DFT results

[r2SCAN] YHf3N4 (P6_3/mmc): root mean square Fermi velocity = 6.82 10⁵ m/s, plasma frequency for light polarized along a = 4.63 eV, plasma frequency along the b axis = 4.63 eV, plasma energy along the c direction = 6.39 eV